DFT results

Calculations on cubic Si(100) with a cubic RbBr(100) overlayer with r2SCAN+rVV10 yield a work per unit area to separate the interface into two free surfaces of 0.259 J/m2, a shortest nearest-neighbour distance across the interface of 2.41 angstrom and an interface dipole Δ of -1.40 eV.
Calculations on the cubic CaSe(100)/rhombohedral CdCN$_2$(11$\bar{2}$0) heterojunction with r2SCAN+rVV10 with HSE06 band edges yield a band offset VBM(CaSe) − VBM(CdCN$_2$) of 0.630 eV and a band offset CBM(CaSe) − CBM(CdCN$_2$) of -0.121 eV.
With r2SCAN+rVV10, we obtain for Ibam Ba2ZnAs2(110) on R-3m Ba2PCl(0001) a work per unit area to separate the interface into two free surfaces of 0.453 J/m2, a shortest nearest-neighbour distance across the interface of 3.04 angstrom and an interface dipole Δ of -0.748 eV.
With r2SCAN+rVV10 with HSE06 band edges, we obtain for the cubic Ge(110)/rhombohedral LiRhO$_2$(10$\bar{1}$4) heterojunction a band offset VBM(Ge) − VBM(LiRhO$_2$) of 1.15 eV and a band offset CBM(Ge) − CBM(LiRhO$_2$) of -1.56 eV.
With r2SCAN+rVV10, we obtain for Fd-3m Si(110) on R-3c Ga2O3(01-12), fit 2 a work per unit area to separate the interface into two free surfaces of 2.22 J/m2, a shortest nearest-neighbour distance across the interface of 1.65 angstrom and an interface dipole Δ of 1.22 eV.
Calculations on Pt(111)/AlF$_3$(01$\bar{1}$2) with r2SCAN+rVV10 with HSE06 band edges yield a Φ$_{Bn}$ of 2.60 eV.
Calculations on hexagonal BeO(10$\bar{1}$0) with a C49 ZrSi$_2$(010) overlayer with r2SCAN+rVV10 yield a shortest nearest-neighbour distance across the interface of 2.41 angstrom and an interface dipole Δ of 0.168 eV.
Calculations on GaN covered by a-Al$_{0.9}$Ge$_{0.1}$O$_{1.55}$ with DFT-r2SCAN (remark: a learned potential made the glass) yield a gate dielectric density of 3.07 g/cm^3 and an optical dielectric constant of the insulator of 2.67.
With r2SCAN+rVV10 with HSE06 band edges, we obtain for the cubic ScN(100)/TiO$_2$(100) (P4$_2$/mnm) heterojunction a band offset VBM(ScN) − VBM(TiO$_2$) of 2.93 eV and a band offset CBM(ScN) − CBM(TiO$_2$) of 0.476 eV.
Calculations on V$_3$Ni on a-Al$_2$O$_3$ with DFT-r2SCAN (remark: a learned potential made the glass; this method failed a lab check: effective work function on HfO₂) yield an effective workfunction Φ$_{eff}$ of 4.05 eV.
With r2SCAN+rVV10, we obtain for orthorhombic Si$_2$N$_2$O(110) with a body-centered cubic Na(110) overlayer (remark: this method failed a lab check: work of separation) a work per unit area to separate the interface into two free surfaces of 1.57 J/m2.
Calculations on a SnO/In2Se3-oct heterobilayer with r2SCAN+rVV10 yield a binding energy E$_b$ of 11.2 meV/Å^2, a d$_{int}$ of 3.79 angstrom and an interface dipole Δ of -0.266 eV.
Calculations on the hexagonal MgTe(11$\bar{2}$0)/rosiaite-type PbSb$_2$O$_6$(10$\bar{1}$2) heterojunction with r2SCAN+rVV10 with HSE06 band edges yield a band offset VBM(MgTe) − VBM(PbSb$_2$O$_6$) of 1.64 eV and a band offset CBM(MgTe) − CBM(PbSb$_2$O$_6$) of 1.54 eV.
With r2SCAN+rVV10 with HSE06 band edges, we obtain for the orthorhombic NaAlF$_4$(010)/monoclinic InTaO$_4$(110) heterojunction a band offset VBM(NaAlF$_4$) − VBM(InTaO$_4$) of -2.69 eV and a band offset CBM(NaAlF$_4$) − CBM(InTaO$_4$) of 1.25 eV.
Calculations on orthorhombic BaB$_2$Se$_6$(001) with a fcc Cu(111) overlayer, fit 2 with r2SCAN+rVV10 (remark: this method failed a lab check: work of separation) yield a work per unit area to separate the interface into two free surfaces of 0.936 J/m2.
Calculations on rhombohedral Sb$_2$Te$_2$Se(0001) with a cubic ZrMo$_2$(111) overlayer with r2SCAN+rVV10 yield a shortest nearest-neighbour distance across the interface of 2.73 angstrom and an interface dipole Δ of 0.201 eV.
Calculations on a WS$_2$/GaTe heterobilayer with HSE06 with r2SCAN's spin-orbit shift yield a computed bandgap of GaTe of 2.11 eV and a computed bandgap of WS$_2$ of 2.04 eV.
Calculations on tetragonal AlInP$_2$(112) [zincblende (110)] with a tetragonal ZrAl$_3$(101) overlayer, fit 3 with r2SCAN+rVV10 yield a shortest nearest-neighbour distance across the interface of 2.47 angstrom and an interface dipole Δ of -0.422 eV.
With r2SCAN+rVV10, we obtain for cubic SrTe(100) with a cubic Sc$_2$O$_3$(110) overlayer, fit 2 a work per unit area to separate the interface into two free surfaces of 0.893 J/m2, a shortest nearest-neighbour distance across the interface of 2.58 angstrom and an interface dipole Δ of -0.984 eV.
Calculations on trigonal Te(10$\bar{1}$0) with an orthorhombic Rh$_2$O$_3$(010) overlayer with r2SCAN+rVV10 yield a work per unit area to separate the interface into two free surfaces of 1.42 J/m2, a shortest nearest-neighbour distance across the interface of 2.49 angstrom and an interface dipole Δ of 1.26 eV.
With r2SCAN+rVV10 with HSE06 band edges, we obtain for PbI2 on HfSSe a band offset CBM(PbI$_2$) − CBM(HfSSe) of 0.541 eV.
With r2SCAN+rVV10, we obtain for Cmce LaOS(111) on P-3m1 HfS2(0001) a work per unit area to separate the interface into two free surfaces of 0.536 J/m2, a shortest nearest-neighbour distance across the interface of 3.13 angstrom and an interface dipole Δ of -1.87 eV.
With r2SCAN+rVV10, we obtain for Im-3m Nb(110) on P2/c ZnWO4(010) (remark: this method failed a lab check: work of separation) a work per unit area to separate the interface into two free surfaces of 2.09 J/m2.
With dielectric-dependent PBE0, we obtain for GaN covered by a-La$_{0.8}$Si$_{0.2}$O$_{1.37}$N$_{0.15}$ (remark: a learned potential made the glass) a computed insulator band gap of 4.67 eV.
Calculations on a film of inverse perovskite Ti$_3$InN(100) on cubic GaSb(110) with r2SCAN+rVV10 with HSE06 band edges (remark: this method failed a lab check: a barrier's change between two metals on one substrate) yield a Φ$_{Bn}$ of 0.522 eV and a Φ$_{Bp}$ of 0.0919 eV.
With r2SCAN+rVV10, we obtain for orthorhombic BaPdS$_2$(110) with a monoclinic TaAs$_2$(100) overlayer (remark: this method failed a lab check: work of separation) a work per unit area to separate the interface into two free surfaces of 0.699 J/m2.
Calculations on a film of hexagonal Hf(10$\bar{1}$1) on monoclinic Ba$_2$TiO$_4$(010), fit 3 with r2SCAN+rVV10 with HSE06 band edges (remark: this method failed a lab check: a barrier's change between two metals on one substrate) yield a Φ$_{Bn}$ of 1.91 eV and a Φ$_{Bp}$ of 3.85 eV.
With r2SCAN+rVV10 with HSE06 band edges, we obtain for the cubic CaTe(100)/monoclinic TaON(11$\bar{1}$) heterojunction a band offset VBM(CaTe) − VBM(TaON) of 1.91 eV and a band offset CBM(CaTe) − CBM(TaON) of 0.859 eV.
With r2SCAN+rVV10, we obtain for tetragonal ZnSnP$_2$(110) with a hexagonal Tc(0001) overlayer, fit 2 a shortest nearest-neighbour distance across the interface of 2.35 angstrom and an interface dipole Δ of 0.362 eV.
With r2SCAN+rVV10, we obtain for orthorhombic Ca$_2$Ge(001) with an orthorhombic ZnSiN$_2$(010) overlayer a work per unit area to separate the interface into two free surfaces of 1.65 J/m2, a shortest nearest-neighbour distance across the interface of 1.94 angstrom and an interface dipole Δ of 1.74 eV.
With r2SCAN+rVV10, we obtain for trigonal BaMg$_2$Bi$_2$(10$\bar{1}$1) with an orthorhombic TiSi(210) overlayer (remark: this method failed a lab check: work of separation) a work per unit area to separate the interface into two free surfaces of 0.915 J/m2.
Calculations on Pm-3m ScPt(110) on P42/mnm NiF2(110) with r2SCAN+rVV10 yield a shortest nearest-neighbour distance across the interface of 2.10 angstrom and an interface dipole Δ of -1.94 eV.